Computed values

formula, space group, theory, N(E) within ~0.2 eV of EF [states/eV per atom]
ordered In₀.₅Ga₀.₅O, "Cmmm, No. 65", GGA-PBE, 0.054